crystal, system, functional, remark, energy of reaction with all species adsorbed separately [eV]
dissociation of adsorbed HCOOH into adsorbed COOH and H on CO-precovered Mo(321) (9.0 CO per nm²), 1.11 nm² surface supercell, r2SCAN+rVV10//rev-vdW-DF2, "not checked against measurements; the surface itself rearranges; the layer rearranges into a higher form than its reference, and a lower one may exist; the layer has a lower arrangement that the search missed; the search may have missed a lower arrangement of the layer", -0.33